Calculations on Pt3Ni3Cu2Rh2Ta2 [R3m] ((2+2) SL) with r²SCAN+rVV10 (remark: doubtful: it includes the strain energy of another functional's geometry) yield an E_form of -0.1 eV atom⁻¹.
Calculations on PtPdV6 [P-4m2] ((2+2) SL) with PET-OMAD-S (machine-learned potential) yield an E_form of -0.3 eV atom⁻¹.
Calculations on a sheet of PbZnSe2 with HSE06+BSE yield a binding energy of the lowest Q = 0 exciton of 0.430 eV.
With r2SCAN, we obtain for AgAlSe2 [Pmn21] a mass per unit volume of 4.893 g cm⁻³, a nearest-neighbor distance averaged over all atoms of 2.403 Å, a unit-cell parameter a of 4.049 Å, a b lattice parameter of 8.388 Å, a lattice parameter c of 5.851 Å and an average distance from Al to its 4 nearest neighbors of 2.431 Å. Experiment gives AgAlSe2 (chalcopyrite, I-42d) a density of 5.07 g/cm³ (X-ray).
Calculations on GaAlAg2O4 [P-3m1] ((3+3) SL) with r2SCAN yield a directionally averaged hole effective mass (harmonic mean) of 1.041 m0.
Calculations on CuAuNiSn2 [P3m1] with r2SCAN yield an atomic volume of 18 Å^3/atom.
Calculations on YCu3As2 [P-3m1] with r2SCAN yield a DOS within ~0.4 eV of EF of 0.081 states/eV per atom.
With r2SCAN, we obtain for MoVGe4 [Cmme] ((2+2) SL) a DOS within ~0.4 eV of EF of 0.353 states/eV per atom.
With r2SCAN, we obtain for Eu2HFCl2 [P2_1/m] ((2+2) SL) a highest spin moment of any atom of 6.590 Bohr magnetons.
With SOGGA, we obtain for CoPdSi2 [Pmn21] (2 + 2 superlattice) an atomic volume of 13 Å^3/atom.
Calculations on IrRuTi2 [Fm-3m] with PBEsol yield an E_form of -0.8 eV atom⁻¹.
Calculations on Ni2TeS6 [P-31m] with HSE06 yield a DOS within ~0.4 eV of EF of 0.428 states/eV per atom.